| Formula | Space group | Functional | Average volume per atom [A^3/atom] |
|---|---|---|---|
| orthorhombic V₂Au₃P₃ | Pmmn | r2SCAN+rVV10 | 15.2 |